Computed values

Within CCSD(T)//ωB97X-D3(BJ), dissociative electron attachment to gas-phase AsF yielding F⁻ and As (remark: not checked against measurements) is found to have a thermodynamic threshold energy at 0 K of 0.76 eV. Within r²SCAN-D4/SMD//B3LYP-D4, the aqueous oxidation of the Si-Si bond of SiH2F-SiH3 (a cluster model of silicon) by HO2⁻ (3 further explicit waters, etchant at 1 mol/L, multistep oxidation) (remark: this method missed its lab check; no saddle was found, so a constrained structure stands in for it; in ωB97M-V/SMD it lies below a neighboring minimum, so is no barrier from that side) is found to have a Gibbs energy of activation Δ‡G for TS1 measured from the isolated reactants (formation of the Si-O bond, 25 °C) of 14.4 kJ/mol. Within rev-vdW-DF2, SiICH2CHCH2 adsorbed on the Ni/Si-terminated NiSi(111) surface (remark: the surface itself rearranges) is found to have a shortest C–Si bond length between adsorbate and surface of 1.92 Å, a shortest Si_ads–Si_surf distance of 2.38 Å, a shortest Si–Ni bond length between adsorbate and surface of 2.39 Å, a longest intra-adsorbate C-C bond length of 1.54 Å, a C–Si bond length in the adsorbate of 1.92 Å and a Si–I bond length in the adsorbate of 2.57 Å. the gas-phase reaction SiI3OCH(CH2N(CH3)2)(CH3) → CH3N(CH3)CH2CHCH2 + SiI3OH was studied in ωB97M-V//PBE0-D3(BJ) (remark: not checked against measurements), where its ΔH_rxn at 298 K equals 80.9 kJ/mol. An O atom (bonded to 3 In and 1 Ga; 3.03 Å from the defect) at an O vacancy (charge 0; the missing O was bonded to 3 In and 1 Zn; nearest metals In at 1.9 Å, In at 2.2 Å, Zn at 2.3 Å, In at 2.3 Å and Zn at 3.2 Å) in a-InGaZnO (In:Ga:Zn = 4:2:3) was studied in r2SCAN (remark: not checked against measurements; a learned potential made the glass; it may ionize in a larger cell; with the core hole its sign may differ), where its initial-state O 1s core-level binding energy shift relative to the O average in the defect-free film equals 0.04 eV and its initial-state ΔBE(O 1s) vs. the same atom without the defect equals -0.08 eV. Within r²SCAN ΔSCF, a Ga atom (with a share of the trapped electrons; neighbours O at 1.86, 1.91 and 1.97 Å; nearest metal Ga at 2.44 Å; 1.61 Å from the defect) at an O vacancy holding one H (charge -1; as H on metal; the missing O was bonded to 3 Ga; nearest metals Ga at 1.5 Å, Ga at 1.6 Å, Ga at 2.1 Å, Ga at 2.7 Å and Ga at 3.4 Å) in a-InGaZnO (In:Ga:Zn = 1:4:1) (remark: not checked against measurements; a learned potential made the glass; metals trap two of the electrons, and in HSE06 such forms are almost never as stable as charge +1; without the cell's charged background, about 0.2 eV higher per unit of positive charge) is found to have a Ga 2p BE shift vs. mean Ga BE of the defect-free film of -1.01 eV. Interstitial Ru in gamma-InSe (R3m) was studied in r²SCAN+rVV10 with HSE06 band edges (remark: a lower state may be missing; less sure for a partly filled d or f shell; a charge may not be stable), where its transition level ε(0/-1) measured from the VBM equals 1.15 eV and its transition level ε(0/-1) measured down from the CBM equals 0.00 eV. Within r²SCAN-D4//ωB97X-D3(BJ), the gas-phase ion-pair formation e⁻ + TiCl3(NMe2) → TiCl2(NMe2)⁺ + Cl⁻ + e⁻ (remark: not checked against measurements) is found to have a thermodynamic threshold energy at 0 K of 8.17 eV. The etch step (*N)SiF3 + H2O(g) → *NH + SiF3(OH)(g) (H2O breaking the last Si-N back bond; once the site has reacted with 2 HF) on amorphous Si3N4 with 4.3 F and 4.3 NH per nm² (at the Si that starts bonded to F at 1.57, F at 1.57, F at 1.58 and N at 1.68 Å, whose 1.68 Å bond breaks, 1.16 nm² cell) was studied in rev-vdW-DF2//r²SCAN+rVV10 (remark: not checked against measurements; its edge-sharing tetrahedra may be unusually reactive; one patch of a glass that a learned potential made; one site of one small amorphous model; the reference surface relaxed to a lower form; the surface is metastable, as it has a lower form), where its ΔE (separated reactants → separated products) equals 0.08 eV, its energy of the adsorbed products relative to the separated reactants equals -0.45 eV and its desorption energy of the gas-phase product equals 0.52 eV. Within harmonic transition-state theory on optB88-vdW//rev-vdW-DF2, the reaction Ru(dmpd)* → Ru* + dmpd* on Ru(0001) (dmpd: 2,4-dimethylpentadienyl) (remark: the same calculation in rev-vdW-DF2 missed its lab check on barriers; the barrier may be too low, as DFT didn't follow the whole path) is found to have a lg(k_fwd/s⁻¹) at 200 °C of 3.7, a lg(k_fwd/s⁻¹) at 300 °C of 5.1, a lg(k_fwd/s⁻¹) at 400 °C of 6.1 and a log10 kb (s⁻¹ per site, unit coverages) at 300 °C of 3.1. The reaction Si-N + NH3 → Si-NH2 + H-N of one molecule with one Si-N bond in non-crystalline Si4O5N2 (cleavage of one typical 1.76 Å bond between the attacked Si (bonded to 3 O, 1 N) and N (bonded to 3 Si, at 111° and 119° to the cleaved bond)) was studied in r²SCAN+rVV10 (remark: this method missed its lab check on reaction energies; a learned potential made the glass), where its E(product) − E(empty glass) − E(free molecule) equals 1.56 eV. Within LDA on r²SCAN geometries, slip by 1/2[1-10] on the (110) plane in gallium monophosphide (F-43m, #216) (remark: not checked against measurements) is found to have an unstable stacking energy, atoms relaxed only perpendicular to the fault plane of 1800 mJ/m². Within r²SCAN (VASP), substitutional As on the Ga site at the (111) intrinsic stacking fault in gallium monoarsenide (F-43m, #216) (net charge 0 e) is found to have a relaxation volume far from the fault of 11.2 Å³. Within r²SCAN+rVV10, an IrAl(001)/BaTiO3(001)/IrAl(001) capacitor (P4mm film, Ir-terminated electrodes) under short-circuit boundary conditions (film: 17 cation layers, termination: TiO2, electrodes: IrAl (CsCl prototype) strained to the film, model: abrupt single-domain, layer order: interface to interface in the direction of P) (remark: not checked against measurements; the electrode is strained by up to 6.2%) is found to have an avg. cation Bader charge, cation plane no. 13 of 2.29 e, an avg. cation Bader charge, cation plane no. 14 of 1.56 e, an avg. cation Bader charge, cation plane no. 15 of 2.28 e, an avg. cation Bader charge, cation plane no. 16 of 1.56 e and an avg. cation Bader charge, cation plane no. 17 of 2.08 e. a ferroelectric o-phase (Pca21) Hf0.5Zr0.5O2 (001) layer between two grounded Ti-terminated TiN (111) contacts (8 cation planes thick, ordered alloy, rock-salt TiN strained to fit the film, abrupt single-domain model, polarization counted from cubic fluorite, with Ti in place of all the outermost cations at its top interface, polarized away from the top interface) was studied in r²SCAN+rVV10 (remark: not checked against measurements; the film became distorted at an interface; the reference film became distorted at an interface), where its top-interface CBO shift from the stoichiometric-interface value equals 0.43 eV. Within rev-vdW-DF2, the elementary step CHNH* + * → CH* + NH* on Si-terminated CoSi2(111) is found to have a stretched C-N bond length in the TS geometry (bond breaking) of 2.27 Å, an imaginary frequency of the transition state (magnitude, rigid slab) of 234 cm^-1, a net Bader charge of the adsorbate at the transition state of -1.86 e and a ZPVE correction to the forward barrier height of -0.11 eV. polar orthorhombic (Pca21) ZrO2 with Pb on 6.25% of the cation sites and compensating vacancies on 3.12% of the O sites (stress-free, one quasi-random Zr30Pb2O62 cell) was studied in LDA, where its tr(ε^S)/3 (static, relative) equals 25.6, its static k value along the long a-axis at fixed strain equals 22.8, its constant-strain static dielectric constant, b-axis component equals 26.4 and its εcc(0) at fixed strain, c being the polar axis equals 27.7. Within HSE06 on r²SCAN geometries, 3C-SiC (F-43m) with Al on 3.7% of the C sites (1.8×10²¹ cm⁻³) (periodic array of neutral dopants, at the undoped r2SCAN lattice, no spin-orbit coupling) (remark: not checked against measurements; the valence band edge is ill-defined) is found to have a calculated mean energy of the second-lowest majority-spin impurity band in the gap (above the valence band edge) of 1.36 eV, a calculated bottom of the second-lowest majority-spin impurity band in the gap (above the valence band edge) of 0.97 eV, a calculated top of the second-lowest majority-spin impurity band in the gap (above the valence band edge) of 1.60 eV, a filling of the second-lowest majority-spin impurity band in the gap of 100 %, a share on Al of the second-lowest majority-spin impurity band in the gap of 20 % and a contribution from atoms neighbouring the Al impurity to the second-lowest-lying majority-spin defect band in the gap of 30 %. C on Si's site next to Zn on Si's site in diamond cubic Si (Fd-3m) (charge 0, spin 1, about C3v symmetry, nucleus: Si with 4 Si at 2.36 Å, 5.95 Å from the atom with the most spin, mean of 6 alike) was studied in r²SCAN on HSE06 geometries (remark: the isotropic part lacks core polarization), where its ²⁹Si isotropic hyperfine coupling constant equals -3.11 MHz and its anisotropic HF interaction constant b for ²⁹Si (defined by A∥ = a + 2b) equals -1.17 MHz. the decomposition of chemisorbed or physisorbed SiFI to surface-bound SiF and I on Co/Si-terminated CoSi(100) was studied in harmonic transition-state theory on r²SCAN+rVV10//rev-vdW-DF2 (remark: the same calculation in rev-vdW-DF2 missed its lab check on barriers; the slab's lower magnetic state isn't used), where its lg(k_fwd/s⁻¹) at 200 °C equals 10.1, its lg(k_fwd/s⁻¹) at 300 °C equals 10.5, its lg(k_fwd/s⁻¹) at 400 °C equals 10.8 and its log10 kb (s⁻¹ per site, unit coverages) at 300 °C equals 11.9. Y_Hf–V_O pair at the 180° (010) DW in polar o-phase HfO2 (Pca2_1) (tetragonal order retained and polar layers in registry across the DW, defect charge +1, sites (0, 0, 0) and (0.25, -0.25, 0.25) of the nonpolar reference cell, O site coordination 3, 1 pair/53 Å² of DW, DW propagation by intra-tetrahedral O displacement) was studied in r²SCAN on r²SCAN+rVV10 geometries (remark: not checked against measurements), where its domain-wall propagation barrier in the absence of the defect, at equal wall area equals 0.282 eV. Within PBEsol, cadmium(II) telluride (F-43m, #216) ((111)[1-10] shear loading, all other σij = 0) (remark: the same calculation in r2SCAN missed its lab check) is found to have a τ_ideal (true shear stress, first peak) of 2.07 GPa. Within PBEsol at r²SCAN's lattice, the P_Si–H_i pair in sinoite (disilicon dinitride oxide) (charge -2, C1 symmetry, local vibrational mode: the highest of 2, mainly a stretch of N-H) (remark: may depend on the cell's size and k-points; rough, as the stretch pulls hard on its neighbours) is found to have a harmonic wavenumber of 1881 cm^-1. Within rev-vdW-DF2, Ti_6/1T-HfS2 (monolayer) (most favorable adsorption geometry found, cluster unreacted with the surface) (remark: the same calculation in r2SCAN+rVV10 missed its lab check) is found to have an average adatom–adatom binding energy per atom of the cluster, isolated-adatom reference (positive = attractive) of -0.12 eV, an energy required to detach a single atom from the cluster onto the bare surface as an isolated adatom of 0.05 eV, an energy per metal atom referenced to the bulk phase of the metal of 0.81 eV, an average binding energy per atom of the supported cluster, free-atom reference (positive = bound) of 4.57 eV, a fragmentation energy into adsorbed clusters of 4 and 2 atoms of 0.32 eV and a fragmentation energy into adsorbed clusters of 3 and 3 atoms of -0.55 eV.